Simulation summary

optB88-vdW predicts that Zn substituting for Li in LiAgF2 [I-42d] (1 in 8) (remark: doubtful: it includes the strain energy of another functional's geometry) has a ΔE_sub of 2.51 eV.
revPBE gives Te substituting for I in a sheet of YCI (1 in 8) (remark: doubtful: it includes the strain energy of another functional's geometry) a ΔE_sub of 0.80 eV.
PBEsol predicts that a Ni-for-Al substitution (Ni_Al) (next to 10 Al and 3 Co) in hexagonal Co2Al5 [P6_3/mmc] (1 in 20) has a ΔE_sub of 0.60 eV.
PBEsol gives an As-for-C substitution (As_C) (site 1 of 4) in trigonal ordered Sn0.25Si0.75C [P3m1] (under -1.5% of biaxial strain in the (0001) plane (on the ordered crystal's own axes), 1 in 16) a ΔE_sub of 3.33 eV.
PBE predicts that a F-for-O substitution (F_O) in trigonal titanium(IV) oxide [P3_121] (1 in 18) has a ΔE_sub of 0.69 eV.
AM05 predicts that an O-for-N substitution (O_N) (site 1 of 2) in β-trisilicon tetranitride (1 in 16) (remark: doubtful: it includes the strain energy of another functional's geometry) has a ΔE_sub of 1.31 eV.
SevenNet-l3i5 (machine-learned potential) gives Mn substituting for Re in Re2Al [I4/mmm] (1 in 18) a ΔE_sub of -0.02 eV.
PBEsol predicts that a Fe-for-Mn substitution (Fe_Mn) in perovskite rubidium trifluoromanganate [Pm-3m] (1 in 8) (remark: doubtful) has a ΔE_sub of 1.30 eV.